Calculated properties

According to r²SCAN, tetragonal F4TeW (#107) has a high-frequency dielectric constant ε∞ (r2SCAN) of 3.16. According to r2SCAN+rVV10, orthorhombic SnTe (#63) has a layer exfoliation energy of 27.3 meV/Å² and an exfoliation energy without dispersion correction of 11.1 meV/Å². According to r²SCAN, monoclinic Ir3O7 (#14) has a formation energy per atom of -0.81 eV/atom. According to r²SCAN, the (311) surface of ThCu4Zn (F-43m) has an E_surf of 1.58 J/m^2. According to HSE06, rhombohedral O12Sc4Zr3 (#146) has a calculated energy gap of 5.77 eV. At the HSE06 level, monoclinic KS4SiY (#4) shows a calculated energy gap of 3.87 eV. At the r²SCAN level, the (1 2 -1) facet of monoclinic AlCa3S8ScSi (#11) shows an E_surf of 0.69 J/m^2. At the r²SCAN level, tetragonal PdS2Se2SnSr (#125) shows a formation energy per atom of -1.00 eV/atom.